Simulation summary

- subsurface interstitial H under the Ru(0001) surface, 1.7 H atoms/nm², most stable site up to 2.15 Å deep: rev-vdW-DF2 largest host-lattice atomic displacement u_max 0.09 Å, host deformation energy 0.17 eV